Calculated properties

- atomic H on ferromagnetic Ni(111) facets, hydrogen overlayer of 10.5 atoms/nm² (5 per cell), most loosely bound atom at its most stable binding site, others left adsorbed: rev-vdW-DF2 signed vertical distance of H above the clean slab's top atoms 0.94 Å, minimum H–Ni interatomic distance 1.69 Å, r(H···H) to the closest other H in the layer 2.56 Å, Bader charge of the hydrogen atom -0.20 e, Δm of the slab -2.3 μB
- H in place of one Si atom 4.5 Å below the Mo/Si-terminated tetragonal MoSi2(110) surface, H sits at the side of the vacancy, whose formation is included: rev-vdW-DF2 signed vertical distance of H above the clean slab's top atoms -4.60 Å, H displacement from the ideal lattice site 0.90 Å, minimum H–Mo interatomic distance 1.77 Å, minimum H–Si interatomic distance 2.21 Å, Bader charge of the hydrogen atom -0.27 e, largest shift in a host atom's position 0.16 Å